When Au3AsS3 (space group R3c, #161) is calculated with HSE06 hybrid DFT, the calculated band gap is 2.34 eV.